Simulation summary

## gaseous HfF4, name: hafnium tetrafluoride
ωB97M-V without VV10//ωB97X-D3(BJ) results
remark: not checked against measurements
average static electronic dipole polarizability: 5.09 Å3

## gaseous Al(NH2)2, name: diamidoaluminium
ωB97M-V without VV10//ωB97X-D3(BJ) results
remark: not checked against measurements
average static electronic dipole polarizability: 8.39 Å3

## gaseous TeCl(OiPr), name: chloro(isopropoxo)tellurium
ωB97M-V without VV10//ωB97X-D3(BJ) results
remark: not checked against measurements
average static electronic dipole polarizability: 14.4 Å3

## gaseous BOCl2, name: dichlorooxoboron
ωB97M-V without VV10//ωB97X-D3(BJ) results
remark: not checked against measurements
average static electronic dipole polarizability: 6.86 Å3

## gaseous SrBr2, name: strontium dibromide
ωB97M-V without VV10//ωB97X-D3(BJ) results
remark: not checked against measurements
average static electronic dipole polarizability: 11.7 Å3

## gaseous Ir(SiH3), name: (silyl)iridium
ωB97M-V without VV10//ωB97X-D3(BJ) results
remark: not checked against measurements
average static electronic dipole polarizability: 10.5 Å3

## gaseous InF3(NHMe2), name: (dimethylamine)trifluoroindium
ωB97M-V without VV10//ωB97X-D3(BJ) results
remark: not checked against measurements
average static electronic dipole polarizability: 9.71 Å3

## gaseous TiMeF, name: fluoro(methyl)titanium
ωB97M-V without VV10//ωB97X-D3(BJ) results
remark: not checked against measurements
average static electronic dipole polarizability: 10.2 Å3

## gaseous SF5, name: sulfur pentafluoride
ωB97M-V without VV10//ωB97X-D3(BJ) results
remark: not checked against measurements
average static electronic dipole polarizability: 4.64 Å3

## gaseous ZrF2(NH2), name: amidodifluorozirconium
ωB97M-V without VV10//ωB97X-D3(BJ) results
remark: not checked against measurements
average static electronic dipole polarizability: 8.65 Å3

## gaseous Mg(SMe)2, name: bis(methanethiolato)magnesium
ωB97M-V without VV10//ωB97X-D3(BJ) results
remark: not checked against measurements
average static electronic dipole polarizability: 14.5 Å3

## gaseous AsCl3, name: arsenic trichloride
ωB97M-V without VV10//ωB97X-D3(BJ) results
remark: not checked against measurements
average static electronic dipole polarizability: 11.1 Å3

## gaseous RhCp(N2), name: (cyclopentadienyl)(dinitrogen)rhodium
ωB97M-V without VV10//ωB97X-D3(BJ) results
remark: not checked against measurements; a ground state's spin is unsure
average static electronic dipole polarizability: 16.3 Å3

## gaseous Al(allyl)2, name: bis(allyl)aluminium
ωB97M-V without VV10//ωB97X-D3(BJ) results
remark: not checked against measurements
average static electronic dipole polarizability: 17.3 Å3

## gaseous RhMeCl2, name: dichloro(methyl)rhodium
ωB97M-V without VV10//ωB97X-D3(BJ) results
remark: not checked against measurements; a ground state's spin is unsure
average static electronic dipole polarizability: 12.5 Å3

## gaseous AlCl(OSiH3), name: chloro(siloxo)aluminium
ωB97M-V without VV10//ωB97X-D3(BJ) results
remark: not checked against measurements
average static electronic dipole polarizability: 11.3 Å3

## gaseous SiF2(NHMe), name: difluoro(methylamido)silicon
ωB97M-V without VV10//ωB97X-D3(BJ) results
remark: not checked against measurements
average static electronic dipole polarizability: 7.56 Å3

## gaseous ZnEt(nPr), name: ethyl(propyl)zinc
ωB97M-V without VV10//ωB97X-D3(BJ) results
remark: not checked against measurements
average static electronic dipole polarizability: 13.4 Å3

## gaseous InHCl2, name: dichlorohydridoindium
ωB97M-V without VV10//ωB97X-D3(BJ) results
remark: not checked against measurements
average static electronic dipole polarizability: 9.48 Å3

## gaseous HfCl4(SMe2), name: tetrachloro(dimethyl sulfide)hafnium
ωB97M-V without VV10//ωB97X-D3(BJ) results
remark: not checked against measurements
average static electronic dipole polarizability: 21.1 Å3

## gaseous GaCl3(CO), name: carbonyltrichlorogallium
ωB97M-V without VV10//ωB97X-D3(BJ) results
remark: not checked against measurements
average static electronic dipole polarizability: 12.2 Å3

## gaseous SiF2Cl, name: chlorodifluorosilyl radical
ωB97M-V without VV10//ωB97X-D3(BJ) results
remark: not checked against measurements
average static electronic dipole polarizability: 6.06 Å3

## gaseous LaBr, name: lanthanum monobromide
ωB97M-V without VV10//ωB97X-D3(BJ) results
remark: not checked against measurements; a ground state's spin is unsure; spin-contaminated
average static electronic dipole polarizability: 28.2 Å3

## gaseous Ti(OMe)4, name: tetramethoxotitanium
ωB97M-V without VV10//ωB97X-D3(BJ) results
remark: not checked against measurements
average static electronic dipole polarizability: 16.4 Å3

## gaseous ZrBr4, name: zirconium tetrabromide
ωB97M-V without VV10//ωB97X-D3(BJ) results
remark: not checked against measurements
average static electronic dipole polarizability: 19.0 Å3

## gaseous AlEt2, name: diethylaluminium
ωB97M-V without VV10//ωB97X-D3(BJ) results
remark: not checked against measurements
average static electronic dipole polarizability: 14.3 Å3

## gaseous SnMeBr, name: bromo(methyl)tin
ωB97M-V without VV10//ωB97X-D3(BJ) results
remark: not checked against measurements
average static electronic dipole polarizability: 12.0 Å3

## gaseous HfCp2F2, name: bis(cyclopentadienyl)difluorohafnium
ωB97M-V without VV10//ωB97X-D3(BJ) results
remark: not checked against measurements
average static electronic dipole polarizability: 20.1 Å3

## gaseous Se(OH)2, name: dihydroxoselenium
ωB97M-V without VV10//ωB97X-D3(BJ) results
remark: not checked against measurements
average static electronic dipole polarizability: 5.72 Å3

## gaseous NiBr2, name: nickel dibromide
ωB97M-V without VV10//ωB97X-D3(BJ) results
remark: not checked against measurements
average static electronic dipole polarizability: 10.9 Å3

## gaseous RuCl2Br, name: bromodichlororuthenium
ωB97M-V without VV10//ωB97X-D3(BJ) results
remark: not checked against measurements
average static electronic dipole polarizability: 14.0 Å3

## gaseous ZnCl2(SMe2), name: dichloro(dimethyl sulfide)zinc
ωB97M-V without VV10//ωB97X-D3(BJ) results
remark: not checked against measurements
average static electronic dipole polarizability: 14.8 Å3